| Crystal | Symmetry | Functional | Remark | Energy of mixing from TiVGe2 and TiVSi2 in the Pmm2 structure [meV/atom] |
|---|---|---|---|---|
| ordered TiVSi₀.₅Ge₁.₅ | Fmm2, #42 | GGA-PBE | doubtful: it includes the strain energy of another functional's geometry | 7.229 |
| ordered TiVSi₁.₅Ge₀.₅ | Fmm2, #42 | GGA-PBE | doubtful: it includes the strain energy of another functional's geometry | 8.310 |